1. ScMo(BO3)2 (C2/c): r²SCAN magnetization M 0.00 μB/atom
2. Li3NbO4 (C2/m), element: Li: r²SCAN Li insertion capacity 74 mAh/g
3. Ca3LaAs3 (P213): r²SCAN rigidity modulus 31 GPa, tensile modulus 77 GPa
4. CsAgMoS₄ (P2, no. 3): r2SCAN+rVV10 formation energy from the elements -0.71 eV/atom